r2SCAN+U predicts that KNiO3 (space group P6_3/mmc, #194) has a ΔEf of -0.89 eV per atom.

r²SCAN gives CaRhIn2 (space group Cmcm, #63) a ΔEf of -0.63 eV per atom.

r²SCAN gives ScAuSn (space group P6_3mc, #186) a ΔEf of -0.76 eV per atom.

r²SCAN gives Li5InS4 (space group I222, #23) a ΔEf of -1.31 eV per atom.

r2SCAN+rVV10 predicts that Ni11Ge2Te4 (space group P4mm, #99) has a ΔEf of -0.22 eV per atom.

r²SCAN predicts that Ca12Ni2Sn3 (space group I4/mmm, #139) has a ΔEf of -0.38 eV per atom.

r2SCAN+rVV10 gives NaPd4P2 (space group P4_2/mnm, #136) a ΔEf of -0.53 eV per atom.

r2SCAN+rVV10 predicts that Mn4Rh3Te4 (space group P-43m) has a ΔEf of -0.43 eV per atom.

r²SCAN gives LiOsO3 (space group Pnnm, #58) a ΔEf of -1.49 eV per atom.

r2SCAN+rVV10 gives LuAuSe2 (space group C2/m, #12) a ΔEf of -1.21 eV per atom.

r²SCAN gives NiFe2VO6 (space group Pc, #7) a ΔEf of -1.84 eV per atom.

HSE predicts that olivine-type LiYGeO4 has a ΔEf of -2.60 eV per atom.

r2SCAN+rVV10 gives AlPO4 (space group C2/m, #12) a ΔEf of -2.85 eV per atom. In experiments on AlPO4 (phase not stated), the formation enthalpy is -1733.8 kJ/mol (single crystal, 298 K).

r2SCAN+U predicts that InCrO3 (space group R-3, #148) has a ΔEf of -2.12 eV per atom.

r²SCAN gives YBS3 (space group Pna2_1, #33) a ΔEf of -1.43 eV per atom.

r2SCAN+U gives LiCrV2O4 (space group Cmmm, #65) a ΔEf of -2.26 eV per atom.